DFT results

PdAuBe [P4mm] was studied in DFT (r2SCAN), where its volume per atom equals 13 A^3/atom.
CsLaO₂ [P6₃/mmc, No. 194] was studied in DFT (r2SCAN), where its volume per atom equals 21 A^3/atom.